crystal; space group; theory; result
Sr2RhIrO8; No. 2; DFT (r2SCAN); mean spins with what they induce (Rh) 2 μB
Gd2ZnTiO6; P21/c; DFT (r2SCAN); mean spins with what they induce (Gd) 7 μB
Sr2CoReO6; No. 14; r²SCAN+U; "mean spins with what they induce (Co) 3 μB; mean spins with what they induce (Re) 1 μB"
CaEuH2Br2; No. 99; r²SCAN+U; mean spins with what they induce (Eu) 6.99 μB
CoBr3; C2/m; DFT (r2SCAN); mean spins with what they induce (Co) 2.01 μB
CsCrP2OS6; No. 5; r²SCAN+rVV10; mean spins with what they induce (Cr) 3 μB
Na2RhH2F8; No. 12; DFT (r2SCAN); mean spins with what they induce (Rh) 1 μB
CuCrP2S6; No. 14; r²SCAN+rVV10; mean spins with what they induce (Cr) 3 μB
GdCrI6; No. 5; r²SCAN+U+rVV10; "mean spins with what they induce (Gd) 7 μB; mean spins with what they induce (Cr) 3 μB"
CaCoGa; P4/nmm; DFT (r2SCAN); mean spins with what they induce (Co) 1.17 μB
Ni2(SeO3)(SeO4); No. 8; r²SCAN+U+rVV10; mean spins with what they induce (Ni) 2 μB
PrVGe3; No. 194; DFT (r2SCAN); mean spins with what they induce (V) 1.52 μB
LiPbWF8; No. 82; r²SCAN+U; mean spins with what they induce (W) 1 μB
CuZn(SO4)2; P21/c; r²SCAN+U; mean spins with what they induce (Cu) 1 μB
Li2CrV(P2O7)2; No. 1; r²SCAN+U; "mean spins with what they induce (Cr) 3 μB; mean spins with what they induce (V) 2 μB"
C8H9BCuF6N4; No. 125; r²SCAN+rVV10; mean spins with what they induce (Cu) 1 μB
RbBa2Os3O12; R-3m; DFT (r2SCAN); mean spins with what they induce (Os) 0.33 μB
AlTaW2O8; P2/c; DFT (r2SCAN); mean spins with what they induce (W) 1.38 μB
SrEuAuBi; No. 216; r²SCAN+U; mean spins with what they induce (Eu) 6.98 μB
AgF2; Cmce; r²SCAN+rVV10; mean spins with what they induce (Ag) 0.80 μB
AgNiFeF6; No. 163; r²SCAN+U; "mean spins with what they induce (Ni) 2 μB; mean spins with what they induce (Fe) 5 μB"
BaMn2PN; No. 63; DFT (r2SCAN); mean spins with what they induce (Mn) 4.15 μB
CuSn(NH3)2(OH)6; No. 2; r²SCAN+U+rVV10; mean spins with what they induce (Cu) 1 μB
CrRh; No. 65; DFT (r2SCAN); mean spins with what they induce (Cr) 2.57 μB